DFT results

Task: estimate the PBEsol result for AlSr2NbO6 [No. 139] (ordered P4/mmm structure with 100% unlike-atom pairs).
Answer: relative energy taking the P4/mmm atomic ordering with 33% unlike-species pairs as zero -55.86 meV/atom

Task: estimate the RPA@r²SCAN result for Zr2MnCu [No. 123] (ordered P4/mmm structure with 67% unlike-atom pairs).
Answer: relative energy taking the P4/mmm atomic ordering with 33% unlike-species pairs as zero 33.61 meV/atom

Q: What does RPA@PBEsol give for FeCoAl2 [P4/mmm] (P4/mmm order with 67% unlike pairs) (remark: doubtful: it includes the strain energy of another functional's geometry)?
A: The relative energy taking the P4/mmm atomic ordering with 33% unlike-species pairs as zero is 7.010 meV/atom.

Task: estimate the MACE-MPA-0 (machine-learned potential) result for Zr2MnRh [No. 65].
Answer: relative energy taking the P4/mmm atomic ordering with 33% unlike-species pairs as zero 17.59 meV/atom